alpha-bismuth tantalate by r²SCAN -> electronic contribution to the dielectric constant from r2SCAN 5.35
Ca3Ag3Zn8 (Immm) by r²SCAN+rVV10 -> modulus of elasticity in shear 30 GPa, elastic modulus (E) 78 GPa